WRh2Co (Cmcm)
functional: hybrid DFT (HSE06)
calculated band-gap energy: 0.0 eV

α-oxygen (O)
functional: HISS
calculated band-gap energy: 5.5 eV

Mg2ScAs2 (P-3m1), under biaxial strain of -3% in the (10-10) plane, other dimensions fixed
functional: SG4
calculated band-gap energy: 0.0 eV

berndtite (SnS2) (P-3m1)
functional: DFT-LDA
calculated band-gap energy: 1.4 eV
lab value: band gap 2.21 eV (CdI2 type, indirect, optical absorption)

Li2MgCl4 (Cmmm)
functional: RS-DDH
calculated band-gap energy: 8.8 eV

rock-salt TiC, +0.5% uniaxial strain parallel to [110]
functional: hybrid DFT (HSE06)
calculated band-gap energy: 0.0 eV

Pb2ZnSn3S6 (C2/m)
functional: hybrid DFT (HSE06)
calculated band-gap energy: 0.7 eV

ordered GaTe0.5S0.5 (P3m1), P3m1-ordered, unlike-pair fraction 33%
functional: PBEsol+D3(BJ)
remark: doubtful: the gap is so narrow that the bands may be crossed or inverted
calculated band-gap energy: 0.0 eV